Simulation summary

| compound | space group | case | method | bulk modulus B [GPa] |
|---|---|---|---|---|
| Ni7Pt5 | Pmmm | - | MACE-MPA-0 (machine-learned potential) | 221 |
| CeO4W | C2/c | - | CHGNet 0.3.0 (machine-learned potential) | 98 |
| GaN4ScY2 | C2/m | - | GGA-PBEsol | 179 |
| CoPd3 | P4/nmm | at the lattice parameters of CoNi3 | GGA-PBEsol | 695 |